Computed values

1. monoclinic NiCu3 (P2/m): DFT-r2SCAN interband ε2 (0.5 eV) 42, interband ε2 (0.75 eV) 35, interband ε2 (1 eV) 33, interband ε2 (1.25 eV) 27, interband ε2 (1.5 eV) 23, interband ε2 (2 eV) 16
2. rhombohedral CsAmS2 (R-3m): r2SCAN+rVV10 interband ε2 (3 eV) 1.9, interband ε2 (5 eV) 4.1
3. tetragonal LaYPd4Si4 (P4/mmm): DFT-r2SCAN interband ε2 (0.5 eV) 42, interband ε2 (0.75 eV) 39, interband ε2 (1 eV) 28, interband ε2 (1.25 eV) 19, interband ε2 (1.5 eV) 13, interband ε2 (2 eV) 8.9
4. rhombohedral SrLa3Pt8 (R3m): DFT-r2SCAN interband ε2 (3 eV) 17, interband ε2 (5 eV) 8.7
5. trigonal PaPdSi (P3m1): DFT-r2SCAN interband ε2 (0.5 eV) 19, interband ε2 (0.75 eV) 36, interband ε2 (1 eV) 26, interband ε2 (1.25 eV) 29, interband ε2 (1.5 eV) 36, interband ε2 (2 eV) 25
6. YAu6Ga (C2/m): DFT-r2SCAN interband ε2 (0.5 eV) 55, interband ε2 (0.75 eV) 58, interband ε2 (1 eV) 54, interband ε2 (1.25 eV) 48, interband ε2 (1.5 eV) 34, interband ε2 (2 eV) 18
7. tetragonal AcRuIrGe2 (I-4m2): DFT-r2SCAN interband ε2 (3 eV) 11, interband ε2 (5 eV) 9.3
8. SmZnSn (P63/mmc): DFT-r2SCAN interband ε2 (3 eV) 16, interband ε2 (5 eV) 9.0
9. monoclinic Sc6Ge2AsSe3 (C2/m): DFT-r2SCAN interband ε2 (0.5 eV) 1.1, interband ε2 (0.75 eV) 3.6, interband ε2 (1 eV) 8.1, interband ε2 (1.25 eV) 11, interband ε2 (1.5 eV) 13, interband ε2 (2 eV) 13
10. cubic Co2Al3Si (Fd-3m): DFT-r2SCAN interband ε2 (3 eV) 12, interband ε2 (5 eV) 15
11. tetragonal Ba2Rh3IrGe4 (P-4m2): DFT-r2SCAN interband ε2 (0.5 eV) 25, interband ε2 (0.75 eV) 22, interband ε2 (1 eV) 19, interband ε2 (1.25 eV) 19, interband ε2 (1.5 eV) 22, interband ε2 (2 eV) 13
12. tetragonal Hf2Ni4AlSi3 (P-4m2): DFT-r2SCAN interband ε2 (3 eV) 14, interband ε2 (5 eV) 9.3